Simulation summary

With DFT (r2SCAN), we obtain for SrSi$_{4}$O$_{9}$ [P321, trigonal] a net magnetization of 0.00 Bohr magnetons per atom.
With r2SCAN+rVV10, we obtain for In$_{2}$CuAgS$_{4}$ [I-4, tetragonal] a volume of 22.5 Å³ per atom.
With hybrid DFT (HSE06), we obtain for tetragonal SnZnTl2Se4 [I-42m] a calculated min. direct gap of 1.12 eV, a calculated fundamental gap including spin–orbit effects of 0.92 eV, a mass per unit volume of 6.72 g/cm³ and an energy relative to competing phases of 10 meV atom⁻¹.
With DFT (r2SCAN), we obtain for Al$_{2}$CaGe$_{2}$(10-11) surface [P-3m1, trigonal] a vacuum work function of 3.55 eV.
With r2SCAN+rVV10, against HSE06's band edges, we obtain for a native Ge interstitial in SnGeTe$_{2}$ [Pm, monoclinic] a defect acceptor level above the valence band edge of 0.02 eV and a distance of the deepest charge transition level from the closer band edge of 0.02 eV.
With DFT (r2SCAN), we obtain for MnCd$_{16}$Si$_{15}$N$_{32}$ [P1, triclinic] a shear modulus of 84 GPa and a Young's modulus of 219 GPa.
With r2SCAN+U, we obtain for monoclinic CoYbB5O10 [P21/c] a ΔH$_{f}$ of -2.69 eV atom⁻¹.
With r2SCAN+rVV10, we obtain for Tl$_{5}$Ca$_{3}$ [Cmcm, orthorhombic] a volume of 27.9 Å³ per atom.
Calculations on Ba2Ni6As5 [I4/mmm] with DFT (r2SCAN) yield a shear modulus of 35 GPa and a Young's modulus of 91 GPa.
Calculations on Sn$_{4}$AuNi$_{2}$ [R-3m, rhombohedral] with r2SCAN+rVV10 yield an equilibrium crystal shape (ECS) elongation of 1.14, an equilibrium morphology flatness of 1, an area fraction of the dominant facet family in the Wulff shape of 31 %, a mean surface energy of the equilibrium morphology of 1.131 J/m^2, a ΔE$_{f}$ (5 nm particle) of -0.038 eV atom⁻¹ and a degree of sphericity of the equilibrium crystal habit of 0.95.
With DFT (r2SCAN), we obtain for Ga$_{9}$Pd$_{2}$Lu$_{3}$(123) surface [Immm, orthorhombic] a surface energy of 1.10 J/m^2.
With DFT (r2SCAN), we obtain for Ca$_{3}$NCl$_{3}$ [P2$_{1}$/m, monoclinic] a mass per unit volume of 2.55 g/cm³, an energy relative to competing phases of 20 meV atom⁻¹ and a cohesive energy of 4.33 eV atom⁻¹.
Calculations on Be8PbSi8Sb15 [C2] with DFT-PBEsol yield a mass per unit volume of 4.99 g/cm³, an energy relative to competing phases of 126 meV atom⁻¹ and a DOS at the Fermi level of 0.13 per eV per atom.
With DFT (r2SCAN), we obtain for Zr$_{4}$ScN$_{5}$ [I4/m, tetragonal] a ΔH$_{f}$ of -2.01 eV atom⁻¹.
Calculations on V on Ta's site in LiTa3O8 [P21/c] with the study of a defect (r2SCAN, against HSE06's band edges) yield a defect formation energy at mid-gap under the most favorable growth conditions of 0.57 eV.
With r2SCAN+rVV10, we obtain for Na2GeS3 [P21/c] a mass per unit volume of 2.61 g/cm³, an energy relative to competing phases of -10 meV atom⁻¹ and a cohesive energy of 3.59 eV atom⁻¹. As measured, Na2GeS3 (P21/c) has a density of 2.51 g/cm³ (monoclinic).